1. La2NiFeO6 [P21/c]: r²SCAN+U fit to orders, Monte Carlo Curie temperature TC by total-energy mapping 349 K
2. GdIBr [P6₃mc]: r²SCAN+rVV10 fit to orders, Monte Carlo Curie temperature TC by total-energy mapping 312 K